Simulation summary

Task: estimate the r²SCAN result for LaNb3Ga2B4 (P2/c).
Answer: calculated density 6.74 g/cm^3, formation energy with respect to competing phases 38 meV atom⁻¹, E_coh per atom 6.16 eV/atom and DOS(EF) 0.34 per eV per atom

Q: What does r²SCAN+U give for Zn5FeScO8 (R3m)?
A: The net spin moment is 0.00 μB/atom.

Q: What does r²SCAN+rVV10 give for OsSe6 (P-1)?
A: The formation energy is 0.03 eV/atom.

Task: estimate the r²SCAN result for Y2IrO5 (P-1).
Answer: theoretical direct gap Eg^dir 0.40 eV

Q: What does r²SCAN+rVV10 give for Zn2PdIrS5 (P1)?
A: The atomic volume is 18.1 Å³/atom.

Task: estimate the r²SCAN result for Sr3NiZn2Sb4 (P-1).
Answer: formation energy -0.75 eV/atom

Task: estimate the r²SCAN result for La2Mo2O7 (Fd-3m).
Answer: calculated density 6.50 g/cm^3, formation energy with respect to competing phases 56 meV atom⁻¹, E_coh per atom 6.41 eV/atom and DOS(EF) 0.23 per eV per atom

Task: estimate the r²SCAN result for SrBi2NiSe5 (Pnma).
Answer: largest local moment 1.36 Bohr magnetons, volume magnetization μ0M 0.00 T and lowest energy among non-FM spin configurations, referenced to FM -18 meV per magnetic atom

Task: estimate the r²SCAN+U result for the (11-20) face of Mn3Ti2TcO9 (P3c1).
Answer: surface energy 1.35 J m-2

Q: What does r²SCAN+rVV10 give for AuSiAs (Cc)?
A: The formation energy is -0.16 eV/atom.

Q: What does r²SCAN+rVV10 give for IrZn2Sb (P63/mmc)?
A: The calculated density is 9.43 g/cm^3, the formation energy with respect to competing phases is 318 meV atom⁻¹, the E_coh per atom is 3.44 eV/atom and the DOS(EF) is 0.57 per eV per atom.

Q: What does r²SCAN give for LiGaO2 (Pna21)?
A: The formation energy is -2.22 eV/atom.

Task: estimate the r²SCAN+U result for MnCrVO6 (Pc).
Answer: theoretical electronic band gap 1.09 eV

Task: estimate the r²SCAN result for AlB (C2/m).
Answer: formation energy -0.01 eV/atom

Q: What does r²SCAN give for YFeScCrN4 (Cmmm)?
A: The atomic volume is 10.8 Å³/atom.

Q: What does r²SCAN+rVV10 give for Ni3PdSb3 (R-3m)?
A: The net spin moment is 0.00 μB/atom.